HSE06 ΔSCF on r²SCAN+rVV10 geometries gives a C atom (in C2H7AlN; bonded to 2 H, C and Al) of the adsorbed product of the step O-AlEt2* + NH3 → O-AlEt(NH2)* + C2H6 (earlier: AlEt3 monomer binds at O-H and loses Et as C2H6) on α-cristobalite SiO2 (101) with silanol number αOH = 4.9 nm⁻² (single silanols) (at a coverage of 0.61/nm²) (remark: its lab check passed, but had no case like this; the product may have lower forms) a core-level C 1s binding energy (from the vacuum level of the adsorbate-free surface, calibrated to one measured line) of 289.04 eV.